Calculated properties

β-zinc metaphosphate, +2% uniaxial deformation along [100], cell otherwise fixed | GGA-PBEsol | calculated band gap 4.79 eV